Relaxed structures from a DFT study of these cases:
- an As vacancy with added 2 F near the interface of Al2O3 on Ga-terminated GaAs(001)
- an As vacancy near the interface of Al2O3 on Ga-terminated GaAs(001)

They can include metastable forms and reference structures, such as a clean host or a free molecule. Learned potentials proposed many of the starting structures, and made any amorphous part.

A periodic cell (Al56As47F2Ga56H2O95, charge +1), relaxed in r2SCAN:
258
Lattice="11.3358 0 0 0 11.3358 0 -0.0466 0.1965 31.2178" pbc="T T T"
Ga 8.67 8.702 0.167
Ga 2.578 8.827 0.243
Ga 8.168 2.747 0.263
O 1.739 4.099 0.258
Ga 5.796 5.514 0.322
Ga 0.136 11.266 0.311
Ga 5.275 0.481 0.499
Ga 2.871 2.916 0.988
As 9.816 4.303 1.387
As 1.26 7.164 1.477
As 7.062 7.282 1.484
As 4.102 10.071 1.71
As 9.897 10.077 1.736
As 1.338 1.349 1.912
As 6.968 1.476 1.882
As 4.371 4.462 1.955
Ga 8.462 5.761 2.91
Ga 11.228 2.987 2.986
Ga 2.699 5.865 3.033
Ga 5.613 8.628 3.001
Ga 11.3 8.557 3.045
Ga 8.459 0.065 3.193
Ga 2.788 0.035 3.295
Ga 5.708 2.993 3.326
As 1.332 4.377 4.447
As 9.851 7.153 4.439
As 9.851 1.59 4.504
As 4.165 7.253 4.461
As 7.004 9.987 4.527
As 4.206 1.54 4.607
As 7.138 4.463 4.566
As 1.323 9.95 4.58
Ga 11.266 0.132 5.902
Ga 2.745 2.983 5.927
Ga 5.597 5.837 5.885
Ga 11.275 5.785 5.891
Ga 8.447 8.566 5.898
Ga 5.638 0.119 5.969
Ga 8.483 2.988 5.964
Ga 2.789 8.61 5.967
As 1.345 1.54 7.342
As 4.193 4.41 7.317
As 9.85 10.036 7.306
As 7.042 1.576 7.363
As 9.886 4.395 7.367
As 1.35 7.196 7.351
As 7.011 7.207 7.354
As 4.206 10.044 7.36
Ga 2.793 0.134 8.745
Ga 8.463 0.129 8.729
Ga 11.272 8.646 8.745
Ga 5.603 3.005 8.758
Ga 11.275 2.961 8.759
Ga 2.791 5.81 8.751
Ga 8.435 5.789 8.761
Ga 5.617 8.642 8.772
As 1.369 4.386 10.135
As 9.854 1.539 10.175
As 4.202 1.558 10.162
As 7.014 4.414 10.224
As 4.185 7.247 10.196
As 9.832 7.235 10.164
As 1.382 10.053 10.17
As 7.054 10.067 10.157
Ga 2.763 2.975 11.537
Ga 11.287 5.814 11.514
Ga 5.65 0.145 11.551
Ga -0.005 0.165 11.561
Ga 8.402 2.919 11.597
Ga 5.627 5.903 11.639
Ga 2.761 8.638 11.639
Ga 8.436 8.661 11.598
As 4.163 4.41 12.918
As 9.877 4.379 12.9
As 9.958 10.033 12.946
As 1.357 1.617 13.008
As 1.322 7.163 13.031
As 4.202 10.145 12.993
As 6.997 1.501 13.082
As 6.97 7.412 13.13
Ga 8.453 5.815 14.214
Ga 8.62 0.118 14.345
Ga 2.825 0.245 14.397
Ga 5.499 3.013 14.356
Ga 11.277 3.064 14.408
Ga 2.772 5.731 14.406
Ga 0.026 8.701 14.448
Ga 5.336 8.746 14.629
F 7.964 10.256 15.542
As 7.003 4.467 15.569
As 9.93 1.558 15.789
As 9.899 7.051 15.762
As 1.61 10.01 15.782
As 4.042 1.769 15.922
As 1.383 4.338 15.937
As 3.962 7.203 15.909
F 5.564 10.111 16.156
Ga 8.195 2.851 16.85
Ga 0.204 0.177 16.982
Ga 5.581 5.812 17.004
Ga 5.586 0.445 17.16
Ga 0.211 5.963 17.319
Ga 8.393 7.478 17.514
Ga 2.332 2.728 17.618
Ga 2.656 8.572 17.688
O 6.982 1.662 17.801
O 6.66 7.175 17.922
O 0.924 7.663 17.905
H 4.996 4.771 18.009
O 1.274 1.221 18.196
O 8.659 3.657 18.426
O 11.155 10.369 18.425
O 4.309 8.359 18.658
O 4.764 11.207 18.687
O 11.241 5.046 18.897
Al 11.154 8.669 18.859
O 2.813 3.87 19.007
O 9.516 7.837 18.956
O 2.303 9.95 19.216
Al 7.521 2.363 19.455
Al 5.804 7.605 19.558
Al 1.103 11.271 19.567
Al 10.005 3.837 19.658
Al 4 9.711 19.808
O 6.366 3.729 20.037
Al 5.192 0.753 20.118
Al 4.369 4.006 20.1
Al 1.362 4.732 20.133
O 4.919 6.025 20.218
O 6.907 0.725 20.295
O 9.118 2.264 20.267
O 0.324 3.145 20.343
O 1.875 6.576 20.288
O 7.34 6.862 20.366
O 6.075 9.278 20.431
O 0.014 8.594 20.632
O 4.337 2.199 20.699
Al 8.873 7.627 20.659
O 9.037 4.881 20.847
Al 7.214 5.144 20.791
O 10.886 11.262 20.764
O 1.847 0.86 21.002
Al 3.463 6.657 21.05
O 8.741 9.328 21.105
O 3.84 8.41 21.169
Al 7.331 10.468 21.199
O 4.264 10.983 21.184
Al 9.728 1.11 21.344
O 3.075 4.631 21.282
Al 0.583 7.053 21.437
O 0.3 5.269 21.647
Al 10.402 9.791 21.609
Al 0.891 2.189 21.669
Al 3.371 1.161 21.842
O 9.884 7.098 22.081
O 8.561 0.212 22.211
Al 5.019 9.243 22.269
Al 9.988 5.218 22.401
O 6.752 5.168 22.507
O 10.757 1.827 22.611
O 2.168 2.709 22.815
O 6.466 10.302 22.834
O 3.543 6.525 22.921
Al 2.981 4.456 23.044
O 1.05 7.645 23.047
O 6.05 7.838 23.029
O 6.67 2.077 23.256
O 9.017 3.821 23.303
Al 5.391 6.153 23.329
O 10.756 9.673 23.334
O 3.989 0.814 23.466
Al 7.225 3.762 23.507
O 4.634 4.345 23.619
O 3.727 9.371 23.616
Al 7.658 0.316 23.754
Al 2.647 7.887 23.822
Al 10.647 7.576 23.858
Al 9.841 2.429 24.007
O 10.64 5.778 24.033
Al 7.145 8.823 24.098
O 1.493 0.663 24.285
Al 5.338 1.584 24.283
Al 0.382 10.644 24.487
Al 3.081 10.863 24.476
Al 1.541 2.543 24.625
O 2.03 4.411 24.566
O 8.253 10.156 24.554
O 8.778 7.777 24.688
O 8.76 1.363 24.836
O 11.158 3.053 24.964
O 1.763 9.66 25.031
O 5.298 6.26 25.081
O 6.426 0.464 25.211
O 6.82 4.191 25.152
Al 5.01 4.426 25.415
Al 10.87 4.771 25.418
O 4.684 2.619 25.52
O 2.325 7.154 25.491
Al 9.481 9.362 25.515
O 11.019 8.145 25.587
O 6.113 8.932 25.623
O 10.605 10.758 25.834
Al 2.245 5.43 26.033
O 3.99 11.37 25.95
O 9.389 5.111 26.337
Al 5.849 7.311 26.346
Al 1.333 8.437 26.256
Al 7.795 1.129 26.424
O 2.032 2.283 26.383
Al 5.653 10.499 26.387
Al 8.958 7.075 26.516
Al 3.708 1.709 26.615
Al 7.604 4.548 26.715
O 3.758 4.833 26.651
O 0.626 5.204 26.75
O 7.334 6.482 26.821
O 7.928 2.763 27.036
O 8.865 8.889 27.101
O 4.606 7.214 27.584
Al 10.544 11.076 27.563
O 6.688 11.473 27.616
O 9.081 0.674 27.808
Al 0.867 2.286 27.786
O 6.049 4.504 27.797
O 2.092 8.997 27.772
O 4.835 9.817 27.863
O 0.707 0.54 28.026
O 10.676 3.146 27.997
O 9.943 6.898 28.006
Al 10.397 5.156 28.113
O 4.357 1.661 28.228
Al 4.506 5.518 28.263
Al 9.016 2.635 28.432
Al 3.749 8.515 28.407
O 11.011 9.681 28.509
O 8.627 4.496 28.749
Al 9.655 8.534 28.771
Al 4.827 11.293 28.789
Al 1.426 10.34 28.925
O 1.865 2.83 29.131
O 3.023 5.383 29.108
Al 7.693 11.445 29.226
Al 6.951 4.848 29.289
O 3.024 11.281 29.306
Al 3.142 1.712 29.545
O 0.096 5.335 29.592
O 5.683 6.026 29.724
O 8.428 9.834 29.714
Al 1.712 4.572 29.798
O 8.284 1.839 29.884
O 3.527 8.473 30.088
O 6.013 11.442 30.095
H 10.787 0.968 30.39
O 9.786 7.722 30.478
O 1.17 10.139 30.71
O 6.908 4.229 30.93
O 3.949 1.979 31.064
Ga 10.862 6.26 31.145

A periodic cell (Al56As47F2Ga56H2O95, charge +1), relaxed in r2SCAN:
258
Lattice="11.3358 0 0 0 11.3358 0 -0.0466 0.1965 31.2178" pbc="T T T"
Ga 8.657 8.698 0.159
Ga 2.575 8.822 0.235
Ga 8.159 2.741 0.26
O 1.729 4.094 0.259
Ga 5.785 5.505 0.319
Ga 0.123 11.255 0.306
Ga 5.266 0.472 0.488
Ga 2.858 2.904 0.981
As 9.804 4.298 1.381
As 1.249 7.159 1.472
As 7.048 7.273 1.48
As 4.092 10.064 1.705
As 9.879 10.068 1.734
As 1.321 1.34 1.907
As 6.953 1.468 1.877
As 4.356 4.451 1.952
Ga 8.442 5.749 2.902
Ga 11.206 2.974 2.977
Ga 2.677 5.849 3.026
Ga 11.278 8.543 3.039
Ga 5.592 8.611 2.992
Ga 8.433 0.052 3.19
Ga 5.686 2.976 3.322
Ga 2.766 11.354 3.286
As 1.305 4.361 4.441
As 9.826 7.138 4.434
As 9.827 1.577 4.499
As 4.139 7.238 4.455
As 6.972 9.972 4.521
As 4.179 1.522 4.602
As 7.115 4.448 4.559
As 1.298 9.936 4.574
Ga 11.235 0.113 5.893
Ga 2.709 2.959 5.918
Ga 5.566 5.814 5.874
Ga 11.241 5.761 5.885
Ga 8.416 8.552 5.885
Ga 5.592 0.087 5.967
Ga 8.454 2.971 5.958
Ga 2.755 8.587 5.961
As 1.303 1.52 7.339
As 7.012 1.539 7.341
As 4.157 4.383 7.303
As 1.314 7.172 7.343
As 6.974 7.195 7.338
As 9.819 10.014 7.298
As 9.853 4.374 7.372
As 4.144 10.026 7.374
Ga 8.436 0.112 8.72
Ga 5.555 2.947 8.719
Ga 2.745 5.774 8.737
Ga 8.397 5.787 8.744
Ga 11.232 8.617 8.737
Ga 2.71 0.105 8.769
Ga 11.238 2.932 8.767
Ga 5.567 8.612 8.758
As 1.331 4.357 10.141
As 7.015 10.043 10.128
As 4.148 1.528 10.152
As 9.817 1.508 10.194
As 6.974 4.363 10.151
As 4.126 7.218 10.178
As 9.807 7.213 10.169
As 1.269 10.036 10.215
Ga 5.611 0.113 11.516
Ga 2.707 2.928 11.546
Ga 5.548 5.779 11.545
Ga 11.261 5.79 11.531
Ga 8.381 2.941 11.563
Ga 2.681 8.604 11.618
Ga 8.402 8.661 11.569
Ga 11.199 0.116 11.675
As 9.868 4.342 12.918
As 4.083 4.386 12.924
As 1.341 1.543 13.038
As 6.907 1.572 12.996
As 6.995 7.221 12.965
As 4.18 10.088 12.96
As 1.259 7.167 13.05
As 9.745 10.015 13.126
Ga 5.205 8.296 14.197
Ga 8.482 5.781 14.27
Ga 2.833 0.172 14.435
Ga 8.37 0.267 14.425
Ga 5.431 3.006 14.366
Ga 11.257 2.998 14.424
Ga 2.701 5.709 14.43
Ga 11.248 8.627 14.523
As 6.981 4.443 15.552
F 6.928 11.088 15.749
As 9.878 1.524 15.846
As 1.567 9.965 15.779
As 9.801 7.086 15.862
As 3.982 7.17 15.905
As 4.072 1.692 15.951
As 1.321 4.32 15.96
Ga 8.262 2.973 16.9
Ga 0.207 0.153 17.009
Ga 5.644 5.805 17.033
Ga 5.848 0.579 17.146
Ga 0.161 5.994 17.35
Ga 2.342 2.73 17.625
Ga 8.315 7.906 17.581
Ga 2.65 8.629 17.719
F 7.908 9.643 17.757
O 7.042 1.832 17.865
O 0.953 7.675 17.914
H 4.993 4.752 17.993
O 6.677 7.11 17.952
O 1.275 1.225 18.194
O 8.736 3.744 18.469
O 11.214 10.351 18.456
O 4.325 8.356 18.622
O 4.938 11.199 18.578
O 11.296 5.065 18.928
Al 11.169 8.651 18.894
O 2.836 3.89 18.993
O 9.601 7.763 18.995
O 2.393 10.003 19.192
Al 7.573 2.433 19.514
Al 5.838 7.589 19.537
Al 1.141 11.273 19.579
Al 10.064 3.886 19.699
Al 4.093 9.708 19.789
Al 5.256 0.773 20.03
O 6.417 3.777 20.071
Al 4.406 4.044 20.078
Al 1.409 4.747 20.147
O 4.929 6.034 20.204
O 6.961 0.759 20.296
O 9.164 2.319 20.308
O 1.901 6.594 20.299
O 0.371 3.161 20.364
O 7.355 6.895 20.41
O 6.075 9.28 20.425
O 4.382 2.214 20.621
Al 8.915 7.62 20.66
O 0.087 8.635 20.659
Al 7.263 5.181 20.819
O 10.922 11.285 20.772
O 9.082 4.927 20.882
O 1.888 0.873 21.004
Al 3.488 6.678 21.049
O 8.773 9.329 21.099
O 4.319 11.021 21.099
O 3.866 8.427 21.158
Al 7.366 10.476 21.168
O 3.104 4.637 21.275
Al 9.763 1.128 21.353
Al 0.614 7.072 21.453
Al 10.426 9.809 21.612
Al 0.929 2.194 21.685
O 0.345 5.282 21.675
Al 3.445 1.161 21.776
O 9.941 7.126 22.093
O 8.598 0.217 22.208
Al 5.067 9.228 22.257
Al 10.033 5.241 22.428
O 6.783 5.186 22.53
O 10.791 1.834 22.628
O 2.185 2.741 22.829
O 6.5 10.307 22.814
O 3.57 6.544 22.916
Al 2.992 4.471 23.04
O 6.077 7.841 23.036
O 1.084 7.661 23.063
O 6.698 2.093 23.251
O 9.05 3.838 23.323
Al 5.411 6.159 23.335
O 10.777 9.688 23.343
O 4.022 0.823 23.42
Al 7.258 3.775 23.515
O 4.647 4.361 23.615
O 3.761 9.389 23.597
Al 7.682 0.323 23.742
Al 2.681 7.907 23.824
Al 10.685 7.601 23.861
Al 9.868 2.439 24.016
O 10.668 5.804 24.056
Al 7.174 8.831 24.098
O 1.523 0.678 24.282
Al 5.357 1.596 24.263
Al 3.107 10.883 24.444
Al 0.41 10.661 24.488
Al 1.565 2.564 24.623
O 2.049 4.435 24.573
O 8.272 10.17 24.557
O 8.799 7.791 24.693
O 8.778 1.374 24.835
O 11.181 3.066 24.978
O 1.795 9.672 25.017
O 5.308 6.269 25.085
O 6.442 0.476 25.198
O 6.83 4.197 25.158
Al 5.018 4.435 25.409
Al 10.89 4.782 25.429
O 4.691 2.627 25.501
O 2.355 7.172 25.498
Al 9.506 9.378 25.512
O 11.044 8.167 25.592
O 6.132 8.94 25.619
O 10.631 10.774 25.835
O 4.009 11.385 25.925
Al 2.263 5.448 26.037
Al 1.359 8.456 26.247
O 9.404 5.117 26.345
Al 5.862 7.322 26.347
Al 7.806 1.14 26.416
O 2.047 2.294 26.383
Al 5.664 10.509 26.37
Al 8.971 7.088 26.513
Al 3.722 1.716 26.601
Al 7.615 4.557 26.716
O 3.773 4.84 26.657
O 0.645 5.217 26.761
O 7.348 6.492 26.821
O 7.94 2.772 27.038
O 8.884 8.904 27.099
O 4.62 7.222 27.588
Al 10.554 11.086 27.564
O 6.691 11.485 27.609
O 9.086 0.678 27.808
Al 0.877 2.297 27.779
O 6.065 4.513 27.802
O 2.102 9.012 27.77
O 4.84 9.827 27.848
O 0.716 0.552 28.03
O 10.686 3.154 27.999
O 9.952 6.909 28.006
Al 10.406 5.166 28.113
O 4.365 1.669 28.218
Al 4.52 5.525 28.265
Al 9.025 2.643 28.434
Al 3.759 8.526 28.402
O 11.018 9.694 28.518
O 8.64 4.503 28.762
Al 9.665 8.544 28.768
Al 4.841 11.304 28.773
Al 1.436 10.351 28.923
O 1.873 2.838 29.129
O 3.047 5.38 29.127
Al 7.699 11.45 29.217
Al 6.963 4.856 29.293
O 3.036 11.286 29.3
Al 3.15 1.716 29.533
O 0.106 5.345 29.592
O 5.697 6.037 29.727
O 8.427 9.836 29.711
Al 1.721 4.576 29.799
O 8.288 1.842 29.882
O 3.531 8.475 30.083
O 6.016 11.444 30.088
H 10.768 0.955 30.388
O 9.783 7.724 30.477
O 1.177 10.145 30.709
O 6.897 4.222 30.929
O 3.944 1.975 31.061
Ga 10.857 6.26 31.14

A periodic cell (Al56As47F2Ga56H2O95, charge +1), relaxed in r2SCAN:
258
Lattice="11.3358 0 0 0 11.3358 0 -0.0466 0.1965 31.2178" pbc="T T T"
Ga 8.163 2.744 0.25
Ga 8.659 8.71 0.169
Ga 2.577 8.822 0.242
O 1.76 4.126 0.265
Ga 5.789 5.502 0.314
Ga 0.126 11.26 0.311
Ga 5.275 0.476 0.489
Ga 2.871 2.918 0.987
As 9.808 4.299 1.381
As 1.255 7.161 1.475
As 7.052 7.275 1.474
As 4.1 10.069 1.703
As 9.89 10.073 1.742
As 1.332 1.351 1.903
As 6.967 1.472 1.873
As 4.373 4.458 1.96
Ga 8.454 5.757 2.899
Ga 11.219 2.983 2.978
Ga 2.692 5.86 3.027
Ga 5.605 8.619 2.989
Ga 11.296 8.55 3.042
Ga 8.448 0.063 3.193
Ga 2.782 0.031 3.282
Ga 5.708 2.983 3.323
As 1.324 4.369 4.439
As 9.845 7.143 4.431
As 9.846 1.586 4.5
As 4.159 7.249 4.455
As 6.989 9.978 4.519
As 4.199 1.53 4.598
As 7.137 4.457 4.56
As 1.32 9.946 4.573
Ga 11.261 0.125 5.892
Ga 2.735 2.97 5.914
Ga 5.592 5.83 5.872
Ga 11.266 5.773 5.884
Ga 8.443 8.562 5.88
Ga 5.617 0.1 5.964
Ga 8.48 2.985 5.959
Ga 2.782 8.602 5.96
As 1.334 1.531 7.337
As 7.041 1.551 7.337
As 4.187 4.395 7.295
As 1.343 7.185 7.339
As 7.01 7.206 7.336
As 9.847 10.024 7.292
As 9.884 4.385 7.373
As 4.174 10.04 7.374
Ga 8.47 0.124 8.714
Ga 5.591 2.968 8.713
Ga 2.781 5.788 8.729
Ga 8.434 5.8 8.748
Ga 11.265 8.632 8.731
Ga 2.744 0.121 8.771
Ga 11.272 2.944 8.766
Ga 5.614 8.636 8.751
As 4.187 1.552 10.145
As 1.369 4.372 10.134
As 7.054 10.068 10.135
As 9.854 1.513 10.188
As 7.019 4.368 10.154
As 4.181 7.231 10.154
As 9.844 7.232 10.168
As 1.3 10.052 10.212
Ga 5.662 0.162 11.518
Ga 2.747 2.947 11.542
Ga 5.601 5.804 11.533
Ga 11.304 5.807 11.523
Ga 8.424 2.936 11.567
Ga 2.741 8.619 11.58
Ga 8.453 8.688 11.572
Ga 11.229 0.13 11.684
As 9.917 4.342 12.903
As 4.138 4.409 12.906
As 4.217 10.125 12.922
As 1.378 1.565 13.033
As 6.964 1.586 13.037
As 1.345 7.177 13.008
As 7.048 7.243 12.961
As 9.783 10.032 13.15
Ga 8.532 5.777 14.25
Ga 5.246 8.346 14.15
Ga 2.877 0.191 14.415
Ga 11.304 3.018 14.434
Ga 5.486 3.062 14.37
Ga 2.757 5.713 14.419
Ga 8.389 0.251 14.509
Ga 0.008 8.629 14.469
As 7.016 4.512 15.596
As 10.007 7.01 15.758
As 1.591 10.012 15.766
F 6.902 11.128 15.808
As 9.917 1.559 15.859
As 4.094 1.737 15.913
As 4.013 7.237 15.852
As 1.409 4.308 15.97
Ga 8.312 3.013 16.916
Ga 0.214 0.164 17.031
Ga 5.835 6.122 16.973
Ga 5.834 0.715 17.181
F 8.743 9.886 17.242
Ga 0.291 5.99 17.356
Ga 8.665 8.098 17.361
Ga 2.413 2.702 17.632
O 6.891 7.67 17.573
Ga 2.688 8.708 17.681
O 7.106 1.875 17.871
O 1.046 7.679 17.945
O 1.319 1.221 18.209
H 5.39 5.514 18.316
O 8.781 3.756 18.494
O 4.436 8.452 18.549
O -0.022 10.329 18.466
O 4.883 11.395 18.627
O 0.01 5.11 18.947
Al 11.231 8.637 18.921
O 2.965 3.848 18.967
O 9.656 7.763 18.958
Al 6.131 8.088 19.143
O 2.468 10.007 19.209
Al 7.599 2.511 19.543
Al 1.169 11.262 19.59
Al 10.028 4.034 19.76
Al 4.192 9.8 19.753
O 6.358 3.727 20.04
Al 5.311 0.827 20.141
O 6.247 9.585 20.061
Al 1.376 4.763 20.228
O 7.163 6.997 20.166
O 7.023 0.849 20.315
Al 4.275 3.927 20.262
O 0.344 3.192 20.402
O 2.002 6.609 20.383
O 9.13 2.497 20.478
O 4.895 5.661 20.619
Al 8.87 7.412 20.595
Al 6.77 5.336 20.728
O 0.137 8.646 20.679
O 10.882 11.282 20.741
O 4.376 2.183 20.82
O 8.992 5.275 20.786
O 1.876 0.855 21.035
O 8.749 9.235 21.023
Al 3.595 6.779 21.083
O 4.124 8.464 21.085
Al 7.436 10.495 21.104
O 4.36 11.001 21.161
Al 9.766 1.165 21.339
O 2.827 4.412 21.341
Al 0.66 7.11 21.475
O 0.23 5.368 21.623
Al 10.358 9.781 21.588
Al 0.93 2.207 21.703
Al 3.413 1.084 21.859
O 8.642 0.167 22.183
O 9.877 7.216 22.157
Al 9.929 5.348 22.411
Al 5.02 9.297 22.389
O 6.758 5.25 22.523
O 10.797 1.814 22.644
O 6.505 10.322 22.736
O 2.142 2.635 22.948
O 3.553 6.621 22.913
Al 2.904 4.363 23.085
O 1.067 7.66 23.103
O 6.054 7.874 23.051
O 6.669 2.1 23.222
O 9.025 3.86 23.239
Al 5.355 6.174 23.32
O 10.746 9.67 23.334
Al 7.233 3.798 23.446
O 4.002 0.76 23.488
O 4.579 4.376 23.597
O 3.699 9.388 23.636
Al 7.675 0.3 23.703
Al 10.65 7.621 23.853
Al 2.635 7.893 23.896
Al 9.832 2.463 23.979
O 10.622 5.816 24.054
Al 7.193 8.777 24.122
Al 5.353 1.586 24.259
O 1.485 0.63 24.372
O 8.25 10.155 24.546
Al 0.364 10.617 24.501
Al 3.053 10.872 24.532
O 1.969 4.425 24.604
Al 1.489 2.511 24.683
O 8.744 7.779 24.727
O 8.749 1.376 24.791
O 11.118 3.057 24.997
O 6.811 4.192 25.112
O 5.282 6.266 25.076
O 1.754 9.627 25.056
O 6.426 0.456 25.178
Al 4.999 4.43 25.383
Al 10.87 4.79 25.419
O 4.676 2.619 25.49
O 2.315 7.146 25.55
Al 9.461 9.366 25.541
O 10.994 8.155 25.608
O 6.113 8.931 25.621
O 10.586 10.758 25.847
O 3.985 11.374 25.986
Al 2.23 5.421 26.075
O 9.378 5.115 26.339
Al 5.839 7.311 26.345
Al 1.305 8.426 26.297
Al 7.795 1.135 26.388
O 2.028 2.293 26.42
Al 5.655 10.5 26.381
Al 8.945 7.069 26.527
Al 3.715 1.729 26.618
O 3.76 4.815 26.641
Al 7.589 4.545 26.682
O 0.603 5.209 26.781
O 7.319 6.474 26.823
O 7.93 2.766 27.011
O 8.842 8.89 27.123
O 4.6 7.208 27.584
Al 10.535 11.078 27.573
O 6.68 11.485 27.596
O 9.069 0.676 27.799
Al 0.858 2.284 27.816
O 6.047 4.492 27.785
O 2.088 8.997 27.796
O 4.842 9.81 27.867
O 0.698 0.539 28.043
O 10.67 3.142 28.014
O 9.929 6.897 28.019
Al 10.389 5.153 28.118
O 4.357 1.678 28.234
Al 4.5 5.508 28.249
Al 9.004 2.638 28.42
Al 3.753 8.511 28.415
O 11.005 9.677 28.511
O 8.625 4.488 28.759
Al 9.644 8.535 28.778
Al 4.823 11.299 28.774
Al 1.423 10.343 28.93
O 2.997 5.387 29.069
O 1.856 2.828 29.16
Al 7.686 11.45 29.21
Al 6.945 4.837 29.276
O 3.026 11.285 29.303
Al 3.144 1.714 29.55
O 0.086 5.335 29.602
O 5.665 6.005 29.716
O 8.422 9.843 29.718
Al 1.706 4.58 29.801
O 8.274 1.839 29.873
O 3.539 8.463 30.098
O 6.008 11.445 30.082
H 10.766 0.957 30.393
O 9.778 7.728 30.487
O 1.17 10.14 30.713
O 6.899 4.223 30.923
O 3.95 1.979 31.069
Ga 10.851 6.263 31.146
